Computed values

elemental silicon-I, Pb$_{Si}$ defect, neutral
functional: GGA-PBEsol
on-site force constant of Pb (in any direction): 10.9 eV/Å²